Compound	Case	Theory	Si–As_LG distance (LG: leaving group) [angstrom]	Magnitude of the unstable-mode frequency [1/cm]
second transition state in the aqueous cleavage of the Si-As bond of SiF3-AsH2 (a cluster model of arsenic-doped silicon) by OH⁻	3 further explicit waters, etchant at 1 mol/L, associative path; at this point: Si-As breaks	B3LYP-D4/C-PCM	3.451	69